Computed values

With DD-PBE0 on HSE06 geometries, we obtain for an aluminum dopant on a zirconium site adjacent to a gallium dopant on a zirconium site in monoclinic ZrO2 (space group P2_1/c, #14) (charge -1, spin 1/2, about C1 symmetry, nucleus: Zr with 7 O at 2.05 to 2.35 Å, 4.89 Å from the atom with the most spin) (remark: this charge is never the stable one) a quadrupole coupling eQVzz/h of ⁹¹Zr of -39.7 MHz and a net spin on the atom (in its Voronoi cell) of 0.001 electrons.
With PBEsol on HSE06 geometries, we obtain for a scandium dopant on a hafnium site adjacent to a scandium dopant on a hafnium site in ordered Hf0.5Zr0.5O2 (space group Pc, #7) (polar orthorhombic phase, Hf and Zr in alternate (001) planes, charge -1, spin 1/2, about C1 symmetry, nucleus: Zr with 7 O at 2.04 to 2.25 Å, 2.25 Å from the atom with the most spin) (remark: this charge is never the stable one) a quadrupole coupling eQVzz/h of ⁹¹Zr of -27.4 MHz and a net spin on the atom (in its Voronoi cell) of -0.009 electrons.
Calculations on a carbon dopant on an aluminum site adjacent to a zirconium dopant on an aluminum site in α-Al2O3 (space group R-3c, #167) (charge +1, spin 1/2, about C3 symmetry, nucleus: Zr with 6 O at 2.00 to 2.10 Å, part of the defect, 3.07 Å from the atom with the most spin) with DD-PBE0 on HSE06 geometries (remark: this charge is never the stable one) yield a quadrupole coupling eQVzz/h of ⁹¹Zr of -24.5 MHz and a net spin on the atom (in its Voronoi cell) of 0.006 electrons.
Calculations on a scandium dopant on a hafnium site adjacent to a zirconium dopant on a hafnium site in monoclinic HfO2 (space group P2_1/c, #14) (charge 0, spin 1/2, about C1 symmetry, nucleus: Zr with 7 O at 2.02 to 2.28 Å, part of the defect, 3.77 Å from the atom with the most spin) with HSE06 yield a quadrupole coupling eQVzz/h of ⁹¹Zr of -23.4 MHz, a field-gradient asymmetry η of 0.12, a net spin on the atom (in its Voronoi cell) of -0.001 electrons and a net d spin on the atom (in its PAW sphere) of -0.001 electrons.
With r2SCAN on HSE06 geometries, we obtain for a boron dopant on an aluminum site adjacent to a zirconium dopant on an aluminum site in 2H-AlN (charge 0, spin 1/2, about C1 symmetry, nucleus: Zr with 5 N at 2.08 to 2.77 Å, part of the defect and with the most spin) (remark: not checked against measurements) a quadrupole coupling eQVzz/h of ⁹¹Zr of -24.6 MHz.
With r2SCAN on HSE06 geometries, we obtain for La on Zr's site next to N on O's site in ZrSiO4 (space group I41/amd) (charge +1, spin 1/2, about C1 symmetry, nucleus: Zr with 8 O at 2.08 to 2.33 Å, 4.25 Å from the atom with the most spin) (remark: a lower, rearranged state exists) a quadrupole coupling eQVzz/h of ⁹¹Zr of -30.9 MHz and a net spin on the atom (in its Voronoi cell) of 0.006 electrons.